First-principles data

Formula  Case  Method  Remark  Result
intermediate in the gas-phase exchange of ligands between ZrF4 and Al(C2H5)3 to give Zr(C2H5)F3 and Al(C2H5)2F  singlet, with both the old and the new bonds  ωB97X-D3(BJ)  -  d(Al–F) for the bond formed by the reaction 1.80 Å; Mayer bond order of the Al–F bond formed in the reaction 0.67
non-crystalline In–Ga–Zn oxide with [In]:[Ga]:[Zn] = 3:2:1  Zn atom (bonded to 4 O; 2.65 Å from the defect) at interstitial H (charge -1; as a hydroxyl; nearest metals Ga at 2.4 Å, Zn at 2.6 Å, In at 2.7 Å, Ga at 2.8 Å and In at 2.9 Å)  LAK on r²SCAN geometries  such values missed their lab check; a learned potential made the glass; it may ionize in a larger cell; metals trap two of the electrons, and in HSE06 such forms are almost never as stable as charge +1  zinc-67 quadrupolar coupling C_Q 18.2 MHz
clean (110) surface of molybdenum  Mo(C6H6)2 adsorbed, 1.12 nm² cell  transition-state theory on rev-vdW-DF2//r²SCAN+rVV10  this method missed its lab check on desorption; a structure isn't fully relaxed; crowded by its periodic images; the adsorbed molecule has a nearly broken bond  k_B T² d ln k_des/dT for molecular desorption at 250 °C 4.16 eV; log10 of the first-order rate constant for molecular desorption in s⁻¹ at 150 °C -31.6; log10 of the first-order rate constant for molecular desorption in s⁻¹ at 250 °C -22.1; log10 of the first-order rate constant for molecular desorption in s⁻¹ at 350 °C -15.7; log10 of the first-order rate constant for molecular desorption in s⁻¹ at 450 °C -11.1
cubic GaSb  Ga-site C (C_{Ga}), charge +1  PBEsol (partly with r²SCAN force constants) + T-matrix  not checked against measurements; the defect's scattering is probably a little low; a weak resonance can come from the cell's size; the host's gap nearly or wholly closes in this functional; sensitive to a small gap between the defect's levels  frequency of resonant phonon scattering 2.5 THz
4H-SiC  C–H defect pair (C_{i}–H_{i}), in its lowest form at each charge  HSE  not checked against measurements  hydrostatic strain-induced shift in formation energy for charge state q = 0 at ΔV/V = -1.5% 315 meV; hydrostatic strain-induced shift in formation energy for charge state q = 0 at ΔV/V = +1.5% -306 meV; formation energy at -2% (001) biaxial strain relative to the unstrained crystal, q = 0 828 meV; formation energy at +2% (001) biaxial strain relative to the unstrained crystal, q = 0 -773 meV; formation enthalpy change of the defect in charge state 0 with uniaxial loading along [100] to -1% strain, preferred orientation 47 meV; formation enthalpy change of the defect in charge state 0 with uniaxial loading along [100] to +1% strain, preferred orientation -213 meV
the reactant complex of the gas-phase reaction Si(CH3)3(NHSi(CH3)3) + Si(O)(OSiH3)2 → Si(CH3)3(NHSi(OSiH3)2(OSi(CH3)3))  singlet; second reactant: a molecular model of a silanone, which is an Si=O; surface modeled: silica  ωB97M-V//ωB97X-D3(BJ)  not checked against measurements  relative enthalpy at 298 K (vs. separated reactants) -151.5 kJ mol⁻¹
clean (110) surface of tungsten  reaction Hf(MeCp)2Me(OMe) → Hf(MeCp)2(OMe)* + Me* (Hf(MeCp)2Me(OMe) = methoxo(methyl)bis(methylcyclopentadienyl)hafnium) at a full inhibitor layer of acetylacetone (enol) (bound by Hacac → C5H7O2* + ½ H2; 2.7 per nm²), 1.48 nm² cell, gas at 10 Pa  transition-state theory on rev-vdW-DF2//r²SCAN+rVV10  not checked against measurements; a higher saddle may lie on the way; from a constrained structure, not a true saddle; the inhibitors move aside, over an unknown barrier; the product can fall back, so it assumes a further step that takes 1 s; with estimated vibrations  log10 of the site-normalised net rate (s⁻¹) at 150 °C, parallel reactions not considered -29.9; log10 of the site-normalised net rate (s⁻¹) at 250 °C, parallel reactions not considered -25.9; log10 of the site-normalised net rate (s⁻¹) at 350 °C, parallel reactions not considered -24.4
the gas-phase dissociation SiHF2Br → SiHF2 + Br  -  r²SCAN-D4//ωB97X-D3(BJ)  not checked against measurements  dissociation energy at 0 K 4.16 eV